Within BEEF-vdW on rescaled rev-vdW-DF2 geometries, interstitial hydrogen in the subsurface region of TiN(100) (H coverage of 1.4 atoms/nm², most favorable site at most 2.15 Å beneath the surface) (remark: the same calculation in rev-vdW-DF2 missed its lab check on pure metals; reference state: run without spin, though it may be magnetic) is found to have an energy relative to H on the surface of 1.70 eV.